A Ge_Ga center in Ta10Ga6N (space group P-31m, #162) (1 out of 12) was studied in PBEsol (remark: doubtful: the average over energy may be far from the value at the Fermi level itself, and can even change the other way), where its D(E) averaged from about 0.4 eV below to about 0.4 eV above EF equals 0.378 states/eV per atom.
Within r2SCAN+SOC, Ta2Ru5Al3 (space group P-1) is found to have a D(E) averaged from about 0.4 eV below to about 0.4 eV above EF of 0.380 states/eV per atom.
Within MS-B86bl, Mg7In (space group C2/m) is found to have a D(E) averaged from about 0.4 eV below to about 0.4 eV above EF of 0.409 states/eV per atom.
A Sn_Zr center (6-fold site) in Zr3AlC2 MAX phase (1 out of 18) was studied in LDA, where its D(E) averaged from about 0.4 eV below to about 0.4 eV above EF equals 0.318 states/eV per atom.
Within AM05, RuIr3 (space group P4/mmm, #123) is found to have a D(E) averaged from about 0.4 eV below to about 0.4 eV above EF of 0.926 states/eV per atom.
A neutral Si_Co center in HfCoSi (space group P4/nmm, #129) (24 atoms per supercell) was studied in PBEsol, where its D(E) averaged from about 0.4 eV below to about 0.4 eV above EF equals 0.572 states/eV per atom.
Within PBEsol, an Ag_Cu center (next to 8 Al and 2 Ru) in RuIrCu2Al8 (space group P422, #89) (1 out of 8) is found to have a D(E) averaged from about 0.4 eV below to about 0.4 eV above EF of 0.451 states/eV per atom.
A Mn_Nb center in Hf2Ta3Nb2C7 (space group R-3m, #166) (16.7% Mn-doped) was studied in r2SCAN, where its D(E) averaged from about 0.4 eV below to about 0.4 eV above EF equals 0.291 states/eV per atom, its spin polarisation near the Fermi level equals 8.62 %, its M_tot per cell equals 3.05 μB and its max. atomic spin moment ms equals 2.985 μB.
Within TASK, a F_O center (5-fold site) in güggenite (MgCu2O3) (8.33% F-doped) is found to have a D(E) averaged from about 0.4 eV below to about 0.4 eV above EF of 0.380 states/eV per atom.
In6GaTe6Se (space group Cm) was studied in PBEsol, where its D(E) averaged from about 0.4 eV below to about 0.4 eV above EF equals 0.433 states/eV per atom.
Within HSE12s, a neutral Al-on-Zn antisite in Mg6ZnAl (space group P-6m2) (48-atom cell) is found to have a D(E) averaged from about 0.4 eV below to about 0.4 eV above EF of 0.346 states/eV per atom.
A Li_Mg center (site 3 of 3) in Mg2Pt3Al (space group Cmmm, #65) (1 out of 12) was studied in r2SCAN+D3(BJ), where its D(E) averaged from about 0.4 eV below to about 0.4 eV above EF equals 0.205 states/eV per atom.
NbTe2 (space group P63/mmc, #194) was studied in HISS, where its D(E) averaged from about 0.4 eV below to about 0.4 eV above EF equals 0.539 states/eV per atom.
Within r2SCAN, a neutral H_i center in BaPdSbO6 (space group P312, #149) (27 atoms per supercell) is found to have a D(E) averaged from about 0.4 eV below to about 0.4 eV above EF of 0.542 states/eV per atom.
V5Cr (space group P63/mmc) was studied in PBEsol, where its D(E) averaged from about 0.4 eV below to about 0.4 eV above EF equals 0.723 states/eV per atom.
Within HSEsol, a Co_Au center in beta-Ti3Au (12.5% Co-doped) is found to have a D(E) averaged from about 0.4 eV below to about 0.4 eV above EF of 0.707 states/eV per atom.
A Mg_Li center in LiBa2RuO6 (space group R-3m, #166) (1 out of 4) was studied in PBEsol, where its D(E) averaged from about 0.4 eV below to about 0.4 eV above EF equals 0.507 states/eV per atom, its spin polarisation near the Fermi level equals 28.87 %, its M_tot per cell equals 4.035 μB and its max. atomic spin moment ms equals 0.729 μB.
Within r2SCAN, a neutral V_Al center (4-fold site) in ordered BaIn2.5Al1.5 (space group P-4m2, #115) (30 atoms per supercell) is found to have a D(E) averaged from about 0.4 eV below to about 0.4 eV above EF of 0.277 states/eV per atom.
Within HSE12, CoNi4Cu3 (space group P2/m, #10) is found to have a D(E) averaged from about 0.4 eV below to about 0.4 eV above EF of 0.223 states/eV per atom, a spin polarisation near the Fermi level of -16.18 % and a max. atomic spin moment ms of 2.179 μB.
TaNiCuZn (space group F-43m) was studied in r2SCAN+rVV10, where its D(E) averaged from about 0.4 eV below to about 0.4 eV above EF equals 0.420 states/eV per atom.
Se substituting for Co in PtCoO2 (space group R-3m) (1 in 7) was studied in LDA, where its D(E) averaged from about 0.4 eV below to about 0.4 eV above EF equals 0.469 states/eV per atom.
Within PBEsol, a neutral Nb vacancy (next to 13 Nb and 1 V) in Nb7V (space group I4/mmm) (32-atom cell) is found to have a D(E) averaged from about 0.4 eV below to about 0.4 eV above EF of 1.381 states/eV per atom.
Within r2SCAN, TiV2N (space group P4/nmm) is found to have a D(E) averaged from about 0.4 eV below to about 0.4 eV above EF of 0.770 states/eV per atom.
A neutral V_Rh center in TiRh2Al (space group I4/mmm, #139) (32 atoms per supercell) was studied in HSE06, where its D(E) averaged from about 0.4 eV below to about 0.4 eV above EF equals 0.239 states/eV per atom.